Simulation summary

According to PBEsol, Cd5SeTe4 (R3m) (-3.6% biaxial strain in the (0001) plane) has a volume of 31.6 Å³/atom.